Calculated properties

| compound | symmetry | case | method | remark | result |
|---|---|---|---|---|---|
| monoclinic Mg2Zn2STe3 | Cm, no. 8 | (010) facet, film thickness 10.6 Å | PBEsol | - | surface energy 0.30 J/m2 |
| KNa2AsO4 | I-42m | (100) surface, 11.5 Å film | r2SCAN | - | ionization energy 6.57 eV |
| Si2CN4 | Aea2 | neutral N-on-C antisite, 28-atom cell, from the pure elements | MACE-MPA-0 (machine-learned potential) | - | defect formation energy 2.08 eV |
| hexagonal LiY3S3Se2 | P-62m, no. 189 | - | LDA | - | energy of formation -1.50 eV/atom |
| cubic Al3GaAs4 | P-43m, no. 215 | - | PET-MAD-S 1.6 (machine-learned potential) | - | energy of formation -0.57 eV/atom |
| triclinic Na8TeSeO10 | P1, no. 1 | - | MACE-MPA-0 (machine-learned potential) | - | volume 12.7 Å³/atom |
| rhombohedral MgGeN2 | R-3m, no. 166 | - | PBEsol | doubtful | energy of formation -0.48 eV/atom |
| trigonal Sn2SSe3 | P-3m1, no. 164 | freestanding sheet, 2-layer slab | RPBE+D3 | - | electron affinity 5.17 eV |
| trigonal Zn2PI | P3m1, no. 156 | (11-20) facet, film thickness 6.0 Å | PBE0@PBE | - | computed band gap 3.59 eV |
| Mo3ReS8 | Pmm2 | Se substituting for S (site 4 of 4), 1 in 16 | LDA | - | density of states within about 0.4 eV of the Fermi level 0.212 states/eV per atom |
| rhombohedral Li2HCl | R-3m, no. 166 | - | PBE | - | mean electron mass 0.45 m_e |
| MgTe | - | thin film exposing the (11-20) face, ca. 9 Å thick, outermost tellurium exchanged for sulfur | PBE | - | ionization energy 6.04 eV |
| monoclinic WGeSi | C2/m, no. 12 | (100) facet, film thickness 12.0 Å | r2SCAN | - | density of states within about 0.2 eV of the Fermi level 0.487 states/eV per atom |
| calcite-type FeCO3 | - | - | PBE | doubtful | density of states within about 0.4 eV of the Fermi level 0.589 states/eV per atom; spin polarisation near the Fermi level -99.96 % |
| rock-salt TaC | - | - | LDA | - | density of states within about 0.2 eV of the Fermi level 0.311 states/eV per atom; mean Fermi velocity 9.653 10⁵ m/s |
| trigonal TiSnS3Se | P3m1, no. 156 | neutral Sn_Ti, 24-atom cell, μ_i = μ_i(pure element) | LDA | doubtful: it includes the strain energy of another functional's geometry | defect formation energy 3.09 eV |